DFT results

r2SCAN run on CsSr₃Zn₃Si₂₀ (112) surface [P4₂/mmc] finished: surface energy = 0.92 J/m2
r2SCAN run on Mg3ZnTe4 [P-43m], (100) surface finished: surface energy = 0.53 J/m2
r2SCAN run on HgAl₄ (001) surface [Pmmn] finished: surface energy = 0.25 J/m2
r2SCAN run on YPt5Si [P4/mmm], (113) surface finished: surface energy = 1.82 J/m2
r2SCAN run on La₃O₄ (011̄5) surface [R3̄m] finished: surface energy = 0.68 J/m2
r2SCAN run on YHf₂WRe₅ (110) surface [Cmcm] finished: surface energy = 2.75 J/m2
r2SCAN run on LiTlSe2 [I-42d], (103) surface finished: surface energy = 0.40 J/m2
r2SCAN run on Sr₃Mg₃Sb₄ (411) surface [I4̄3d] (remark: perhaps lowered by a distortion) finished: surface energy = 0.42 J/m2
r2SCAN+U+rVV10 run on TaVO5 [P21/c], (30-2) surface finished: surface energy = 0.98 J/m2
r2SCAN run on HfW₂N₄ (101) surface [Pbcn] finished: surface energy = 2.60 J/m2
r2SCAN+D4 run on Sc₂TaS₆ (112) surface [P3̄1m] finished: surface energy = 0.18 J/m2
r2SCAN+rVV10 run on B₂AsP (320) surface [Pna2₁] finished: surface energy = 1.72 J/m2